r2SCAN+rVV10 gives Br₃HgLa₃ (Pm-3m) a bulk modulus of 48 GPa. DFT (r2SCAN) gives CaPdCd2 (Pnma) a bulk modulus of 65 GPa. DFT (r2SCAN) predicts that Er₄GeNi₃ (Pmm2) has a bulk modulus of 87 GPa. r2SCAN+rVV10 predicts that S₃SbSc (R3m) has a bulk modulus of 40 GPa.